Simulation summary

According to HSE06, Sn2GeSi in P-6m2 has a density of states within about 0.4 eV of the Fermi energy of 0.021 states/eV per atom.
At the r²SCAN level, Ag7Cu4PdTa4 in I4mm, tetragonal shows a density of states within about 0.4 eV of the Fermi energy of 0.484 states/eV per atom.
At the r²SCAN level, La2P2Rh3RuSi2 in C2, monoclinic shows a density of states within about 0.4 eV of the Fermi energy of 0.508 states/eV per atom and an energy of mixing ΔE_mix (reference states: LaRu2SiP and LaRh2SiP, both in space group I4mm) of 2.132 meV atom⁻¹.
At the PBEsol level, the Ni_P^0 defect in Ni2P2Sc in P-3m1, trigonal (30-atom cell) shows a density of states within about 0.4 eV of the Fermi energy of 0.694 states/eV per atom.
At the PBEsol level, AgMgSe4Zn2 in I-42m, tetragonal shows a density of states within about 0.4 eV of the Fermi energy of 0.490 states/eV per atom.
According to GAM, Au3Ca2Sn2 in C2/m, monoclinic has a density of states within about 0.4 eV of the Fermi energy of 0.342 states/eV per atom.
According to rVV10, the V_S^0 defect (site 1 of 3) in MoS3SeTa in P-3m1, trigonal (36-atom cell) has a density of states within about 0.4 eV of the Fermi energy of 0.452 states/eV per atom.
At the r2SCAN+SOC level, the Ge_Zn^0 defect (5-fold site) in Ge4PtSr2Zn3 in P-4m2, tetragonal (30-atom cell) shows a density of states within about 0.4 eV of the Fermi energy of 0.295 states/eV per atom.
According to SOGGA, Mo4Co3 in P6/mmm has a density of states within about 0.4 eV of the Fermi energy of 1.101 states/eV per atom.
According to r²SCAN, CaSe2Y in P4/mmm, tetragonal has a density of states within about 0.4 eV of the Fermi energy of 0.297 states/eV per atom.
According to PBEsol, CuIr3La2P4 in P-4m2, tetragonal has a density of states within about 0.4 eV of the Fermi energy of 0.428 states/eV per atom.
According to PBEsol, Ag4Al3 in R3m (remark: doubtful) has a density of states within about 0.4 eV of the Fermi energy of 0.263 states/eV per atom.
According to r2SCAN+rVV10, the Sb_Si defect (site 1 of 3) in Ni3PtSi4Y2 in P-4m2, tetragonal (1 in 16) has a density of states within about 0.4 eV of the Fermi energy of 0.442 states/eV per atom.
According to BEEF-vdW, the Hf_V defect (site 2 of 4) in S5V3 in P-1, triclinic (1 in 12) has a density of states within about 0.4 eV of the Fermi energy of 0.594 states/eV per atom, a spin polarization near the Fermi level of 10.80 %, a total spin magnetic moment of the cell of 5.772 Bohr magnetons and a maximum local spin moment of 1.614 Bohr magnetons.
At the BEEF-vdW level, the V_P^0 defect in rock salt PSc (32-atom cell) shows a density of states within about 0.4 eV of the Fermi energy of 0.245 states/eV per atom.
At the r2SCAN+SOC level, the V_In^0 defect (3-fold site) in In3La3Rh2 in P-1, triclinic (32-atom cell) shows a density of states within about 0.4 eV of the Fermi energy of 0.527 states/eV per atom.